Simulation summary

In4PdNi3 (No. 187) by r2SCAN+rVV10 → modulus of rigidity (G) 55 GPa, Young's modulus of elasticity 144 GPa
TaPtN2 (No. 194) by r2SCAN → modulus of rigidity (G) 89 GPa, Young's modulus of elasticity 239 GPa
Al3Y3La3LiTe2Se12 (No. 143) by r2SCAN+rVV10 → modulus of rigidity (G) 26 GPa, Young's modulus of elasticity 67 GPa
Cd2Cs2Te3 (No. 15) by r2SCAN+rVV10 → modulus of rigidity (G) 10 GPa, Young's modulus of elasticity 25 GPa
Ga2Zr (No. 65) by r2SCAN → modulus of rigidity (G) 71 GPa, Young's modulus of elasticity 174 GPa
WCu2O4 (No. 141) by r2SCAN+U → modulus of rigidity (G) 10 GPa, Young's modulus of elasticity 27 GPa
Al16ScN17 (No. 36) by r2SCAN → modulus of rigidity (G) 123 GPa, Young's modulus of elasticity 308 GPa
ordered Ti2NbGa0.5Al0.5H (No. 5) by r2SCAN → modulus of rigidity (G) 60 GPa, Young's modulus of elasticity 157 GPa
CoFe2As2P4 (No. 61) by r2SCAN → modulus of rigidity (G) 143 GPa, Young's modulus of elasticity 334 GPa
Ca2In2N (R-3m) by r2SCAN+rVV10 → modulus of rigidity (G) 22 GPa, Young's modulus of elasticity 56 GPa
GaBe2LiSe4 (No. 121) by r2SCAN+rVV10 → modulus of rigidity (G) 34 GPa, Young's modulus of elasticity 87 GPa
Mo3V2O14 (No. 33) by r2SCAN+U → modulus of rigidity (G) 37 GPa, Young's modulus of elasticity 87 GPa